compound  case  theory  remark  shortest O–Zn bond [angstrom]  maximum O–Zn bond length [angstrom]  bond length between surface O and adsorbate N [angstrom]
pristine am-InGaZnO$_4$ surface  surface O atom (bonded to 3 Zn, and to N of the adsorbate; 1.7 Å below the adsorbate-free surface's top heavy atom) beside reacted NF3 (split into NO (with O from the slab, on O), F (on In and Zn) and 2 × F (on Ga)), adsorbed at a surface density of 0.86 × 10¹⁴ per cm²  r²SCAN+rVV10  one small patch, and a learned potential made the glass; other products may be lower  1.99  2.16  1.56